First-principles data

hydroxylated α-cristobalite SiO2(101) (single silanols, 4.9 OH/nm²), band of the Hf-O stretch of OH bonded to Hf (mixed with the bend of OH bonded to Hf; the 3rd highest in wavenumber of 3 such; 2 modes per cell) at the reacting site before the step Hf-O-H* + SiH(NMe2)3 → Hf-O-SiH(NMe2)2* + HNMe2 (earlier: HfCl4 binds at O-H and loses Cl as HCl, then H2O replaces the grafted group's Cl with OH, releasing HCl (three times)), computational cell 1.6 nm² in area / PBEsol / average length of the stretching bonds 2.028 Å